DFT results

When the Sc<sub>7</sub>NiCl<sub>12</sub> (11-20) surface (No. 148) (terminated by Cl over Cl and Cl) is calculated with DFT (r2SCAN), the surface energy per unit area is 0.2 J/m2. We ran r2SCAN+rVV10 on the Zn<sub>3</sub>Sb<sub>2</sub> (110) surface (No. 12) (terminated by Sb over Zn) and found that its isotropic surface stress f (tensile positive) is 0.4 N/m. We ran r2SCAN with HSE06 band edges on an O<sub>i</sub> center in WBa<sub>2</sub>O<sub>3</sub>F<sub>4</sub> (No. 9) (at the chemical potential limit most favorable to the defect) and found that its defect formation energy E^f for a mid-gap Fermi level is 2.27 eV. We ran DFT (r2SCAN) on the TiSr<sub>2</sub>BaO<sub>5</sub> (001) surface (No. 71) (terminated by Sr over 2 O) and found that its Δz of surface Sr (positive away from the slab center) is -0.19 angstrom. We ran r2SCAN+rVV10 with HSE06 band edges on a N<sub>Te</sub> center in In<sub>2</sub>TeSe<sub>2</sub> (No. 109) and found that its no. of unpaired electrons for defect charge 0 is 1 and its no. of unpaired electrons for defect charge -1 is 0.00. When the (131) surface of HfZr2NiRh2Al3 (Amm2) (ending in NiAl over Zr) is calculated with DFT (r2SCAN), the work function φ is 4.3 eV. When the (10-10) surface of RbVBr3 (P63cm) (ending in half a plane of Br over RbVBr) is calculated with r2SCAN+U+rVV10, the on-site magnetic moment μ of the outermost V atoms is 2.52 Bohr magnetons. We ran r2SCAN+rVV10 on SiAsSe<sub>3</sub> (No. 148) and found that its nearest-neighbour bond length d(Si–Se) is 2.29 angstrom and its nearest-neighbour bond length d(As–Se) is 2.47 angstrom. We ran r2SCAN+rVV10 on the Al<sub>3</sub>InSb<sub>4</sub> (100) surface (No. 215) (terminated by In (out of InAl) over 2 Sb and, on the other side, terminated by Al (out of InAl) over 2 Sb) and found that its average surface energy of the two slab faces is 0.88 J/m2, its offset of the empty surface band minimum below the bulk CBM is 0.58 eV and its mean tensile surface stress τ (in-plane average) is 0.4 N/m. We ran DFT (r2SCAN) on the Mg<sub>4</sub>CuO<sub>5</sub> (401) surface (No. 12) (terminated by O over CuMg<sub>4</sub>O<sub>3</sub>) and found that its on-site magnetic moment μ of the outermost Cu atoms is 0.57 Bohr magnetons. We ran r2SCAN with HSE06 band edges on a Zr<sub>Sc</sub> center in Sc<sub>2</sub>SrF<sub>8</sub> (No. 12) (remark: further charges may be stable) and found that its no. of unpaired electrons for defect charge +1 is 0.00 and its no. of unpaired electrons for defect charge 0 is 1. When the (011) surface of Sn(SCN)F (Pnma) (ending in Sn over NF, from the bulk band edges) is calculated with hybrid DFT (HSE06), the electron affinity is 2.2 eV. When a V<sub>Zn</sub>-N<sub>O</sub> pair in ZnGaInO<sub>4</sub> (No. 10) (alloy in an ordered configuration) is calculated with DFT (r2SCAN) (remark: N_O–v_Zn(-3) can rearrange into a lower defect; N_O–v_Zn can rearrange into a lower defect; at or just beyond a band edge in HSE06), the E(3-/2-) - E<sub>VBM</sub> is 2.37 eV. When the (110) surface of Mg13Co (C2/m) (ending in Mg over Mg, Mg and 2 Mg) is calculated with DFT (r2SCAN), the work function φ is 3.7 eV. When the VO<sub>12</sub>S<sub>3</sub> (001) surface (No. 2) (terminated by O over 2 O, from the bulk band edges) is calculated with r2SCAN+rVV10 (remark: The electron affinity lies outside the usual range, so it may be wrong), the VBM depth below vacuum is 9.3 eV. We ran r2SCAN+rVV10 with HSE06 band edges on a Br<sub>Se</sub> center in zinc-blende MgSe (at the chemical potential limit most favorable to the defect) and found that its defect formation energy E^f for a mid-gap Fermi level is -0.27 eV.